rVV10 predicts that C12H8AgN5S3 (space group C2) (remark: doubtful: it relaxed to a cell whose proportions differ from the given one's by over 8%) has a cell volume per atom of 13 A^3/atom. GGA-PBEsol predicts that MgHf4TiNi6 (space group Imm2) (+0.5% biaxial strain in the (001) plane) has a cell volume per atom of 15 A^3/atom. GGA-PBEsol predicts that BaSn2O3 (space group C2/c) (at 2 GPa) has a cell volume per atom of 19 A^3/atom. PET-OMat-S (machine-learned potential) gives orthorhombic NiAu2 (space group Cmmm, no. 65) a cell volume per atom of 16 A^3/atom.